Computed values

Formula; Symmetry; Theory; Result
Cu2HfIn2Pt2Ti; I-4; MACE-MPA-0 (machine-learned potential); E_form -0.4 eV atom⁻¹
Ba3Fe2O9Sr; P-3m1; PBEsol; bulk modulus B_0 92 GPa